Computed values

[r²SCAN] Mn2RuPtP2 (space group Pmn21): net moment = 1.07 μB per atom
[PBE+D3(BJ)] BrPV (space group P6₃mc, hexagonal), sheet, N = 2 layers: net moment = 0.13 μB per atom
[LDA] GaMn₃(0001) (space group P6₃/mmc, hexagonal), t_film = 4.0 Å: net moment = 0.16 μB per atom
[LDA] CoFe (space group Cmmm), (010) surface, 6.0 Å film: net moment = 2.27 μB per atom
[GGA-PBEsol] Ge₂Ni₂Pd₃SiV (space group Pm, monoclinic): net moment = 0.15 μB per atom
[r²SCAN+rVV10] 1T-CrTe2 (space group P-3m1), sheet, 2 layers: net moment = 0.86 μB per atom
[RPBE] CoCu2 (space group C2/m), (100) surface, 6.1 Å film: net moment = 0.52 μB per atom
[GGA-PBE] cobalt monosilicide (CoSi), (110) film, ≈10 Å thick, Co → Ni substitution at the outermost Co sites: net moment = 0.16 μB per atom
[optB88-vdW] Na2NiGaF7 (space group Imma) (remark: not the ground state): net moment = 0.18 μB per atom
[LDA] CdI2-type manganese iodide, sheet, 1L (remark: not the ground state): net moment = 1.67 μB per atom
[GGA-PBE] Fe₃Mn (space group R3̄m, rhombohedral): net moment = 1.77 μB per atom
[r²SCAN] iron tetraboride (FeB₄) (space group Pnnm, orthorhombic), (010) surface plane, t_film = 7.9 Å: net moment = 0.11 μB per atom
[GGA-PBEsol] MnSiSb2 (space group P3m1), (11-20) surface, 4.0 Å film: net moment = 1.23 μB per atom
[GGA-PBEsol] hcp cobalt(0001), t_film = 5.9 Å: net moment = 1.71 μB per atom
[LDA+U] Li2MnO2F (space group Cc), (010) surface, 4.4 Å film: net moment = 0.67 μB per atom
[r²SCAN+rVV10] chromium tantalate (CrTaO₄) (space group I4₁md, tetragonal): net moment = 0.50 μB per atom